Computed values

## TlPbIBr2 (space group Cmc21), on the lattice of CsPbIBr2
r²SCAN results
remark: doubtful
electron band mass: 0.48 mₑ

## ZrMo2O8 (space group P-3m1), at 3 GPa
rev-vdW-DF2 results
electron band mass: 0.86 mₑ

## AgNCO (space group R3m)
mBJ results
electron band mass: 0.74 mₑ

## SrCaS4 (space group C2/m)
TASK results
electron band mass: 0.37 mₑ

## PoBiBr (space group P3m1), +3% uniaxial strain along [11-20]
rev-vdW-DF2 results
electron band mass: 0.12 mₑ

## BaAl2Ga2O7 (space group P63/m), at 4.5 GPa
AM05 results
electron band mass: 0.37 mₑ

## SrAu2SiS4 (space group I222)
DFT-LDA results
electron band mass: 0.32 mₑ

## Cd2SnMgO4 (space group Imm2)
r²SCAN results
electron band mass: 0.67 mₑ

## SnSe (tin(II) selenide) (space group I4/m)
GGA-PBEsol results
electron band mass: 0.42 mₑ

## KSrHgSb (space group P-43m)
DFT-LDA results
remark: doubtful
electron band mass: 0.34 mₑ

## CsPH (space group C2/m)
TASK results
electron band mass: 0.73 mₑ

## C6H8N10O10 (space group P-1), at 1.5 GPa
HISS results
electron band mass: 3.55 mₑ

## C32H34N2O2S2 (space group P-1), at 4.5 GPa
r2SCAN+rVV10 results
remark: doubtful
electron band mass: 1.48 mₑ

## Al2PAs (space group R-3m)
optB88-vdW results
electron band mass: 0.21 mₑ

## C22H2F10O2Se3 (space group P-1)
r2SCAN+D3(BJ) results
remark: doubtful
electron band mass: 7.26 mₑ

## CsCrTe2 (space group R3m), +0.5% biaxial strain in the (0001) plane
r²SCAN results
electron band mass: 0.35 mₑ

## AlSr2NbO6 (space group P4/mmm)
mBJ results
electron band mass: 0.52 mₑ

## C20H17ClN2O4 (space group P1)
HSE06+D3(BJ) results
remark: doubtful
electron band mass: 5.29 mₑ

## C7H7NO3Te (space group P-1)
rVV10 results
electron band mass: 3.18 mₑ

## PS2 (space group C2/m)
r2SCAN+D3(BJ) results
electron band mass: 0.48 mₑ

## MgCd4SeTe4 (space group R3m)
DFT-LDA results
electron band mass: 0.06 mₑ

## C12H8AgN5O3 (space group C2)
r2SCAN+D3(BJ)-ATM results
electron band mass: 2.57 mₑ

## Pb3STeSe (space group C2/m), +2.4% biaxial strain in the (100) plane, other dimensions held
AM05 results
electron band mass: 0.14 mₑ

## Si2HCl5 (space group P21/c), at 1.5 GPa
rVV10 results
remark: doubtful
electron band mass: 2.02 mₑ